Simulation summary

formula  case  functional  remark  electron barrier height for polarization directed away from the interface [eV]  n-type SBH (polarization into the interface) [eV]  hole SBH at the interface on the tail side of the polarization vector [eV]  Φp (P pointing toward the interface) [eV]
orthorhombic (Pca2_1) ZrO2(001) ferroelectric capacitor with Mo(110) electrodes at zero bias  8 cation planes thick, bcc Mo strained to fit the film, abrupt single-domain model, polarization counted from cubic fluorite, with 1/2 N added for each outermost cation at its top interface, polarized toward the top interface  PBEsol on r2SCAN+rVV10 geometries  the same calculation in HSE06 missed its lab check  1.14  0.70  2.72  3.17